HSE06 gives orthorhombic LuTaN2O in Pmc2_1 a lowest optical phonon at the zone centre (negative if imaginary) of 75.37 cm⁻¹. PBEsol predicts that monoclinic cadmium orthosilicate in C2/m has a lowest optical phonon at the zone centre (negative if imaginary) of 72.64 cm⁻¹. PBEsol gives tetragonal TiMnSb in P4/nmm a lowest optical phonon at the zone centre (negative if imaginary) of 100.9 cm⁻¹. r²SCAN predicts that tetragonal TiPt8 in I4/mmm has a lowest optical phonon at the zone centre (negative if imaginary) of 90.80 cm⁻¹. r²SCAN gives tetragonal copper cadmium germanium selenide (+0.8% uniaxial strain along [100]) a lowest optical phonon at the zone centre (negative if imaginary) of 46.35 cm⁻¹. MACE-MPA-0 (machine-learned potential) predicts that tetragonal BaRuP in P4/nmm has a lowest optical phonon at the zone centre (negative if imaginary) of 56.35 cm⁻¹. r²SCAN gives tetragonal Sc2S in P4/nmm (+1.5% biaxial strain in the (100) plane, other dimensions held) a lowest optical phonon at the zone centre (negative if imaginary) of 110.4 cm⁻¹. r²SCAN gives monoclinic TiRhAu in C2/c (on the lattice of TiRhCu) a lowest optical phonon at the zone centre (negative if imaginary) of 85.70 cm⁻¹. PBEsol gives orthorhombic NiRh2 in Immm a lowest optical phonon at the zone centre (negative if imaginary) of 160.0 cm⁻¹, an electron-phonon coupling constant λ of 0.354 and an electrons' mean free path at 300 K of 4.761 nm. SevenNet-0 (machine-learned potential) gives tetragonal Rh5Zn in P4/mmm (+1.6% biaxial strain in the (001) plane) a lowest optical phonon at the zone centre (negative if imaginary) of 64.21 cm⁻¹. GFN1-xTB (tight binding) predicts that orthorhombic In6P2As3Sb in Pmm2 has a lowest optical phonon at the zone centre (negative if imaginary) of -30.67 cm⁻¹. PBEsol predicts that rhombohedral ordered In0.2Ga0.6Al0.2Sb in R3m has a lowest optical phonon at the zone centre (negative if imaginary) of 28.77 cm⁻¹, a mean lattice thermal conductivity at 300 K of 11.85 W/(m K), a lattice thermal conductivity across the c axis at 300 K of 13.48 W/(m K) and a mean lattice thermal conductivity at 300 K with a single isotope of each element of 11.99 W/(m K).